amorphous Ga2O3, O atom (bonded to 3 Ga; 2.75 Å from the defect) at an O vacancy holding two H (charge 0; as two H on metals; the missing O was bonded to 3 Ga; nearest metals Ga at 1.8 Å, Ga at 1.8 Å, Ga at 2.5 Å, Ga at 3.1 Å and Ga at 3.5 Å) by r2SCAN (remark: such values missed their lab check; a learned potential made the glass) => ¹⁷O quadrupole coupling constant (C_Q) 6.37 MHz, η (EFG) 0.55
a-InGaZnO (In:Ga:Zn = 2:2:1) with one O atom replaced by N, charge +1, as N bonded to an O, with O bonded to In at 2.12 Å, Ga at 2.19 Å, and N bonded to Ga at 1.96 Å, In at 2.14 Å, In at 2.16 Å by r2SCAN (remark: a learned potential made the glass) => bond length d(O-N) 1.473 Å, largest harmonic vibrational wavenumber with only the defect atoms free to move 853 1/cm, net Bader charge of that oxygen atom -0.85 e, net Bader charge of that nitrogen atom -0.87 e
α-quartz O2Si (P3221, No. 154), S_O–C_Si pair, charge +1, C1 symmetry, local vibrational mode: the 2nd highest of 2 by PBEsol at r2SCAN's lattice (remark: its lab check passed, but had no case like this) => harmonic wavenumber 1437 1/cm
gaseous SiHFCl2⁻, doublet, anion of: dichlorofluorosilane by ωB97X-D3(BJ) => q_Hirshfeld(Si) 0.14 e, q_Hirshfeld(H) -0.11 e, q_Hirshfeld(F) -0.26 e, Hirshfeld charge per Cl atom -0.39 e, Si Hirshfeld spin population 0.60, H Hirshfeld spin population 0.04
amorphous WO3 with an OH density of 4.1 nm⁻², as a model of native W oxide, dichlorobis(cyclopentadienyl)hafnium adsorbed, supercell area 1.46 nm², p_gas = 10 Pa by transition-state theory on optB88-vdW//r2SCAN+rVV10 (remark: not checked against measurements; one patch of a glass that a learned potential made) => log₁₀ of the equilibrium fractional surface coverage of the undissociated molecule at 250 °C, reactions excluded -3.5
an isolated pair of neutral Mn and In atoms, lowest electronic state found, head-on collision, by centre-of-mass energy by scalar-relativistic PBE0 (remark: not checked against measurements) => distance of closest approach at 1000 eV 0.609 Å, distance of closest approach at 3000 eV 0.4317 Å
AlMe2Cl on the (110) face of bare NiAl, associative (non-dissociative) adsorption at 1.08 nm⁻² by r2SCAN+rVV10 => shortest interfacial Al-Ni bond, adsorbate Al to substrate Ni 2.49 Å, shortest interfacial Cl-Al bond, adsorbate Cl to substrate Al 2.34 Å, largest-magnitude change in Al-Cl bond length on adsorption (signed) 0.251 Å, largest-magnitude change in Al-C bond length on adsorption (signed) 0.043 Å
clean Cu(111) surface, bis(ethylcyclopentadienyl)ruthenium adsorbed on a full inhibitor layer of benzotriazole (bound by benzotriazole → C6H4N3* + ½ H2; 4.7 per nm²), less one molecule per cell,, supercell area 1.48 nm², p_gas = 10 Pa by transition-state theory on optB88-vdW//r2SCAN+rVV10 (remark: not checked against measurements; with estimated vibrations) => log₁₀ of the equilibrium fractional surface coverage of the undissociated molecule at 250 °C, reactions excluded -7.7
amorphous InGaZnO4 of low density (5.24 g/cm³), O atom (bonded to 2 In and 1 Ga; 2.89 Å from the defect) at an O vacancy holding one H (charge +1; as H on metal; the missing O was bonded to 2 In and 1 Ga; nearest metals In at 2.0 Å, Ga at 2.0 Å, In at 2.1 Å, Ga at 3.0 Å and In at 3.5 Å) by LAK on r2SCAN geometries (remark: such values missed their lab check; a learned potential made the glass) => ¹⁷O quadrupole coupling constant (C_Q) 4.49 MHz
a regular As-As bond near the interface of Al2O3 on As-terminated In0.5Ga0.5As(001), 1.2 Å into the In0.5Ga0.5As from interface 1, the upper As-terminated (001) face of In0.5Ga0.5As against Al2O3, total charge 0, reaction: among the atoms of As-As + H2O, a step that breaks As-Al and O-H and forms As-H by r2SCAN + transition-state theory with a kT/h prefactor (remark: one path at one site in one model; a more direct path may be much lower; not checked against measurements) => log10 of the ZPE-corrected forward rate constant in s⁻¹ at 125 °C 9.7, log10 of the ZPE-corrected forward rate constant in s⁻¹ at 400 °C 11.3, log10 of the ZPE-corrected reverse rate constant in s⁻¹ at 125 °C 1.1, log10 of the ZPE-corrected reverse rate constant in s⁻¹ at 400 °C 6.1
gas-phase dissociative ionization e⁻ + MgEt(NH2) → MgEt⁺ + NH2 + 2 e⁻ by B2GP-PLYP-D3(BJ)//ωB97X-D3(BJ) (remark: not checked against measurements) => thermodynamic threshold energy at 0 K 9.92 eV
the reaction chd* → cyclo[CH2CHCHCHCHCH]* + H* on Ru(0001) precovered with 9.8 O per nm², 1.02 nm² cell, chd: 1,3-cyclohexadiene by rev-vdW-DF2 (remark: not checked against measurements; the layer rearranges into a higher form than its reference, and a lower one may exist; an adsorbed state may be short-lived) => reaction energy relative to isolated adsorbed species, without coadsorbate interactions -0.27 eV
one Se atom on substrate-free graphene with a hexagonal six-vacancy cluster and N_C substitutions at its 6 rim sites by r2SCAN+rVV10 (remark: not checked against measurements; roughly relaxed, and needn't be a minimum or a saddle) => energy relative to the free atom (held at the neck of the widest channel) -0.87 eV
AlCl3 adsorbed on β-Si3N4(0001) with 6.0 Cl and 6.0 NH per nm², coverage 0.67 per nm², intact by RPA+rSE@PBEsol//r2SCAN+rVV10 (remark: not checked against measurements; counts from the monomer, though the vapour can be largely dimers) => adsorption energy E_ads (negative = exothermic) -0.47 eV
amorphous In-Ga-Zn-O (In:Ga:Zn = 2:1:2), In atom (bonded to 5 O at 2.07 to 2.13 Å), undefected host, quenched structure no. 4 by r2SCAN with semicore states (remark: such values missed their lab check, which had only other elements; a learned potential made the glass) => ¹¹⁵In NQCC (C_Q) 239 MHz
Cl atom elimination from GaClI2 upon gas-phase electron capture to leave the GaI2⁻ anion by PBE0-D3(BJ)//ωB97X-D3(BJ) (remark: not checked against measurements) => thermodynamic threshold energy at 0 K 0.83 eV
CoCp(CO)2 adsorbed on bare Si0.5Ge0.5(100), with buckled dimers (p(2×2)), associative (non-dissociative) adsorption at 0.82 nm⁻² by r2SCAN+rVV10 (remark: this method missed its lab check; partly dissociated, with a bond stretched by over 18%; one random arrangement of the alloy) => adsorption energy E_ads (negative = exothermic) -1.59 eV
isolated neutral Na–Ge atom pair, lowest potential curve found, separated-atom asymptote set to zero by scalar-relativistic PBE0 (remark: not checked against measurements) => interatomic potential at 1 Å 56.61 eV, interatomic potential at 1.1 Å 36.56 eV, interatomic potential at 1.2 Å 24.48 eV, interatomic potential at 1.3 Å 16.90 eV, interatomic potential at 1.4 Å 11.85 eV, interatomic potential at 1.5 Å 8.330 eV
cubic Ta (Im-3m, No. 229), migration of the tantalum vacancy, path: a nearest-neighbour hop by RPBE (remark: the same calculation in PBEsol missed its lab check) => ΔV_m (> 0 if the migration barrier rises under compression) 0.5 Å^3, minimum ∂E_m/∂ε_biax over orientations, (110) plane, tensile strain positive -43 meV/%, dE_m/dε for in-plane biaxial strain, (110) plane (ε > 0 in tension, max. over orientations) 31 meV/%, slope of the hopping barrier versus tensile strain for uniaxial loading along [100] -1 meV/%
hydrogenated amorphous silicon carbonitride (SiCN:H) with 39% H (modelled as Si36N22C28H54), one Ar atom by transition-state theory on r2SCAN on r2SCAN+rVV10 geometries (remark: not checked against measurements; the glass is a bond-switching model; uncertain by an order of magnitude or more; a real film may be far more permeable; in some cells the top is approximate, as no saddle converged) => median log10 gas permeability over 5 cells (mol·m⁻¹·s⁻¹·Pa⁻¹, dilute limit, 25 °C) -28.1, median log10 gas permeability over 5 cells (mol·m⁻¹·s⁻¹·Pa⁻¹, dilute limit, 200 °C) -22.9, median log10 gas permeability over 5 cells (mol·m⁻¹·s⁻¹·Pa⁻¹, dilute limit, 400 °C) -20.3
reaction Pt(MeCp)(CH3)3* + O* → Pt(MeCp)(CH2)(CH3)2* + OH* on Pt(111) by harmonic transition-state theory on RPBE//rev-vdW-DF2 => common logarithm of the rate constant of the forward reaction in s⁻¹ per site, at 200 °C and unit coverages 2.0, common logarithm of the rate constant of the forward reaction in s⁻¹ per site, at 300 °C and unit coverages 3.9, common logarithm of the rate constant of the forward reaction in s⁻¹ per site, at 400 °C and unit coverages 5.2, log10(k_rev/s⁻¹) at 300 °C, per site at unit coverages 0.4
clean bixbyite In2O3(111), reaction In* + Ga(CH3)3(g) → [1 Ga in In's place]* + In(CH3)3(g) at a top In atom (originally bonded to 5 O), surface unit cell of 1.78 nm² by HSE06-D3(BJ)//r2SCAN+rVV10 (remark: not checked against measurements) => energy of reaction for the conversion 0.63 eV
Mo in the Σ = 5 (310) symmetric tilt boundary of fcc Ir, tilt axis [001], dopant on Ir site, 4.28 dopant atoms/nm² by PBEsol+SOC + Landauer transport (remark: the same calculation in r2SCAN missed its lab check on pure metals' clean boundaries; may not be converged) => RA_doped − RA_clean 0.17 fΩ m², resistance–area product (RA) 0.996 fΩ m², average reflection probability R 66.0 %, areal Landauer conductance 0.6627 ×10¹⁵ S/m²
CO adlayer on the Si-terminated TiSi(210) surface (b < c < a), 0.97 nm² surface supercell by RPBE//rev-vdW-DF2 (remark: not checked against measurements) => average E_ads at 10.3 adsorbates/nm², negative for exothermic adsorption -0.61 eV, average E_ads at 13.3 adsorbates/nm², negative for exothermic adsorption -0.30 eV